HSE06 predicts that the CoNiSi (001) surface (space group Pnma) (14.0 Å thick film) has a calculated bandgap energy of 0.00 eV.
r2SCAN predicts that a (100)-oriented film of NiAl₂ (approximately 13 Å thick, {111} in cubic notation, with indium replacing the outermost aluminum) (remark: doubtful: the cells may differ in a second way, such as a distortion that only some of them made, so their differences needn't come from the stated change) has an electronic DOS in a window of about ±0.2 eV centered on the Fermi energy of 0.422 states/eV per atom.
r2SCAN gives Au₂SeSO₈ (space group P-4) a mass density of 6.272 g cm⁻³, an average nearest-neighbor distance of 1.667 Å, a cell parameter a of 6.136 Å, a cell parameter along the c axis of 4.451 Å, an average distance from S to its 4 nearest neighbors of 1.484 Å and an average distance from Se to its 4 nearest neighbors of 1.668 Å.
r2SCAN predicts that Li₁₄Cu₂O₉ (space group P-3) (remark: doubtful) has an electronic DOS in a window of about ±0.4 eV centered on the Fermi energy of 0.286 states/eV per atom.